With HSE06, we obtain for In on Ga's site next to a vacancy of Ga in beta-Ga2O3 (space group C2/m) (in its lowest form at each charge) (remark: not checked against measurements) a (−1/−2) charge transition level above the VBM of 2.04 eV, a pressure coefficient of the energy separation from the VBM up to the (-1/-2) level of 15 meV/GPa and a pressure coefficient of the depth of the (-1/-2) charge transition level below the conduction band edge of 31 meV/GPa. With HSE06, we obtain for Pd on Si's site in alpha-quartz SiO2 (space group P3221) (net spin 1 μB at charge -1 and 0 μB at charge -2, in a metastable form at charge -2) (remark: a lower state was found) a (−1/−2) charge transition level above the VBM of 5.18 eV and a (−1/−2) charge transition level below the CBM of 2.64 eV.